{"compound": "HfZr5Au2N2", "space_group": "I4/mmm", "method": "MS-PBEl", "heat of formation [eV atom⁻¹]": -1.02}
{"compound": "Zn5S2Te3", "space_group": "I-4m2", "method": "PBEsol", "heat of formation [eV atom⁻¹]": -0.52}
{"compound": "Ba2RuO2Se2", "space_group": "C2/m", "method": "MACE-MPA-0 (machine-learned potential)", "heat of formation [eV atom⁻¹]": -1.60}
{"compound": "Ti5Mo", "space_group": "Cmmm", "method": "RPA@r2SCAN", "heat of formation [eV atom⁻¹]": 0.02}
{"compound": "Mg2Au3Ag3", "space_group": "Immm", "method": "r2SCAN", "heat of formation [eV atom⁻¹]": -0.27}
{"compound": "PdWP2", "space_group": "P63/mmc", "method": "HSE06", "remark": "doubtful: it includes the strain energy of another functional's geometry", "heat of formation [eV atom⁻¹]": -0.47}
{"compound": "Ti5TaN6", "space_group": "C2/m", "method": "HSE06", "remark": "doubtful: it includes the strain energy of another functional's geometry", "heat of formation [eV atom⁻¹]": -1.70}
{"compound": "Zr3SiO", "space_group": "Cmcm", "method": "r2SCAN+rVV10", "heat of formation [eV atom⁻¹]": -1.69}
{"compound": "SiN2", "space_group": "Pa-3", "method": "PET-OMat-S (machine-learned potential)", "heat of formation [eV atom⁻¹]": -0.56}
{"compound": "Pd3Te3Se", "space_group": "Cm", "method": "PBEsol", "heat of formation [eV atom⁻¹]": -0.35}
{"compound": "PbSnSSe", "space_group": "R3m", "method": "MS1", "remark": "doubtful: it includes the strain energy of another functional's geometry", "heat of formation [eV atom⁻¹]": -0.41}
{"compound": "LaAu6", "space_group": "C2/c", "method": "r2SCAN+SOC", "remark": "doubtful: it includes the strain energy of another functional's geometry", "heat of formation [eV atom⁻¹]": -0.49}
{"compound": "Pd2PtF9", "space_group": "P321", "method": "PBEsol", "heat of formation [eV atom⁻¹]": -1.17}
{"compound": "BaPdAg2In4", "space_group": "R-3m", "method": "BLYP", "remark": "doubtful: it includes the strain energy of another functional's geometry", "heat of formation [eV atom⁻¹]": -0.22}
{"compound": "Zn2Cu2Sn3SiP8", "space_group": "C2", "method": "HSE06", "remark": "doubtful: it includes the strain energy of another functional's geometry", "heat of formation [eV atom⁻¹]": -0.11}
{"compound": "Nb2V2C3", "space_group": "C2/m", "method": "HSE06", "remark": "doubtful: it includes the strain energy of another functional's geometry", "heat of formation [eV atom⁻¹]": -0.73}